When the etch step *Ga + *OH + HI(g) → *Ga-I + H2O(g) (HI turning OH into H2O) on GaAs(110), with one OH on each top Ga and one H on each top As (1.35 nm² cell) is calculated with r2SCAN+rVV10 (remark: not checked against measurements; the surface is metastable, as it has a lower form), the reaction energy at infinite separation of both reactants and products is -1.03 eV, the energy of reaction from the isolated reactants to the adsorbed products, without desorption is -1.58 eV and the desorption energy of the product molecule is 0.55 eV.
When dissociation of adsorbed SiHF₂ into adsorbed SiF₂ and an adsorbed H atom on Si-terminated IrSi(011) (axes b < a < c) is calculated with optB88-vdW//rev-vdW-DF2 (remark: not checked against measurements), the energy of reaction with all species adsorbed separately is -0.25 eV.
When decomposition of surface-bound cyclo[C(C(C)(CH₂))CHCHCCHCH] to adsorbed cyclo[C(C(C)(CH))CHCHCCHCH] and adsorbed H over Ru(101̄1) is calculated with optB88-vdW//rev-vdW-DF2 (remark: not checked against measurements), the energy of reaction with all species adsorbed separately is 0.07 eV.
When the dissociation of adsorbed HCl into Cl and H adatoms on Si-terminated PtSi(011) (lattice constants b < a < c) is calculated with optB88-vdW//rev-vdW-DF2 (remark: not checked against measurements), the energy of reaction with all species adsorbed separately is -1.94 eV.
We ran rev-vdW-DF2 on Al(CH₃)₃F* → Al(CH₃)₃* + F* on W(110) (remark: this method puts whole depositions too far uphill; a pose with a barely broken bond is lower) and found that its energy of reaction with all species adsorbed separately is -0.17 eV.
When the reaction O-Hf(NEt2)3* + O → O-Hf(NEt2)2(NEtCHMe)* + OH (hydrogen abstraction by a radical; following O-H* + Hf(NEt2)4 → O-Hf(NEt2)3* + HNEt2; the grafted Hf is bonded to one O and one OH of the surface) on α-cristobalite SiO2(101) with 4.9 single silanols per nm² (1.63 nm² cell) is calculated with rev-vdW-DF2//r2SCAN+rVV10 (remark: not checked against measurements), the E_rxn (separated products vs. separated reactants) is -0.85 eV.
When the cyclo[CCHCHCHCH](a) → cyclo[CCCHCHCH](a) + H(a) step on an Al₃Ti(110) slab with Al termination is calculated with RPBE//rev-vdW-DF2 (remark: not checked against measurements), the energy of reaction with all species adsorbed separately is 0.19 eV.
We ran ωB97M-V//r2SCAN+rVV10 on the reaction N-H* + butanal → N-(butanal·H)* on amorphous Si3N4 with 4.3 NH2 and 4.3 NH per nm² (1.16 nm² cell) (remark: not checked against measurements; includes a surface proton's move; its edge-sharing tetrahedra may be unusually reactive; one patch of a glass that a learned potential made; the slab has a lower form) and found that its adsorbed-product state energy with respect to the isolated reactants (with annealing of the surface) is -0.12 eV.
When TiNCl₃* decomposition to TiCl₃* + N* on the mixed N–Ti termination of TiN(100) is calculated with rev-vdW-DF2 (remark: this method puts whole depositions too far uphill), the energy of reaction with all species adsorbed separately is 2.44 eV.
When RhO₂* → RhO* + O* on Rh(111) is calculated with optB88-vdW//rev-vdW-DF2 (remark: this method puts whole depositions too far uphill), the energy of reaction with all species adsorbed separately is 0.12 eV.
When the reaction IrH* + H* → Ir* + H2* on Al/Ir-terminated IrAl(110) is calculated with optB88-vdW//rev-vdW-DF2 (remark: this method puts whole depositions too far uphill), the energy of reaction with all species adsorbed separately is 1.01 eV.
We ran optB88-vdW//rev-vdW-DF2 on IrCl(CO)₃* → Ir(CO)₃* + Cl* on Ir(111) (remark: this method puts whole depositions too far uphill) and found that its energy of reaction with all species adsorbed separately is -0.15 eV.
When CH₃NH₂* → CH₃NH* + H* on Mo(321) is calculated with r2SCAN+rVV10//rev-vdW-DF2 (remark: not checked against measurements), the energy of reaction with all species adsorbed separately is -1.39 eV.
When the reaction RuF₃* → RuF₂* + F* on Ru/Si-terminated CsCl-type RuSi(110) is calculated with optB88-vdW//rev-vdW-DF2 (remark: this method puts whole depositions too far uphill), the energy of reaction with all species adsorbed separately is -0.52 eV.
We ran HSE06-D3(BJ)//r2SCAN+rVV10 on the reaction H* + H* → H2(g) (recombinative desorption; both atoms leave one Ge atom) with both atoms from the first of two neighbouring top atoms that aren't dimerised (GeH-H and GeH-H) on Si(001)-(2×1):H (2.36 nm² cell) (remark: not checked against measurements) and found that its reaction energy to the separated products is 0.98 eV and its ΔE_r to the adsorbed product state, prior to desorption is 1.10 eV.
When the reaction HCHO* → CH2* + O* on Si-terminated tetragonal MoSi2(112) is calculated with RPBE//rev-vdW-DF2 (remark: not checked against measurements), the energy of reaction with all species adsorbed separately is -0.68 eV.